First-principles data

1. BrCdHgP [Pmma, no. 51]: r2SCAN+rVV10 electric field gradient V$_{zz}$ at Cd -19.1 ×10²¹ V/m², Cd quadrupolar asymmetry parameter η$_{Q}$ 0.61, electric field gradient V$_{zz}$ at P -2.20 ×10²¹ V/m², P quadrupolar asymmetry parameter η$_{Q}$ 0.84